Q: What does r²SCANh give for tetragonal Sr4YBiSe4 (strontium yttrium bismuth selenide) (I4/m)?
A: The ΔEf is -2.1 eV per atom.

Q: What does r²SCAN+rVV10 give for tetragonal Nd2CoNiSi2 (neodymium cobalt nickel silicide) (P-4m2) (remark: 4f moments left out)?
A: The net magnetic moment μ is 0.3 Bohr magnetons per atom.

Task: estimate the DFT-HSE06 result for orthorhombic SrFe2OS2 (Pmmn).
Answer: computed band-gap energy 2.5 eV

Task: estimate the DFT-HSE06 result for cubic CaF2 (calcium fluoride) (Fm-3m).
Answer: computed band-gap energy 9.5 eV
When CaF2 (Fm-3m) is measured, the band gap is 11.8 eV (indirect).